With DFT (r2SCAN), we obtain for SrCaRh4 in F-43m a resistivity ρ at 300 K of 94.2 μΩ cm.
Calculations on BaCu2GeAs in I4mm with DFT-PBEsol yield a resistivity ρ at 300 K of 33.8 μΩ cm.
Calculations on Sc2RhIr in Fm-3m with DFT-PBEsol yield a resistivity ρ at 300 K of 4.7 μΩ cm.
With DFT (r2SCAN), we obtain for Sc2BC2 in I4/mmm a resistivity ρ at 300 K of 20.2 μΩ cm.
With DFT (r2SCAN), we obtain for Sc2MgH2 in I4/mmm a resistivity ρ at 300 K of 22.2 μΩ cm.
Calculations on LiSr2PdH5 in Pmmm with DFT (r2SCAN) yield a resistivity ρ at 300 K of 53.8 μΩ cm.
Calculations on Li4Mg2AlSi in P-4m2 with DFT-PBEsol yield a resistivity ρ at 300 K of 13.2 μΩ cm.
Calculations on Pd2InSb in P-6m2 with DFT-PBEsol yield a resistivity ρ at 300 K of 14.1 μΩ cm.